r2SCAN gives C on O's site next to Mg on Hf's site in HfO2 [Pca21] (charge -1, at a 3-fold site of O, C1 symmetry) a C-O bond distance at the defect site of 1.431 Å and a total spin moment m_spin of 1 μ_B.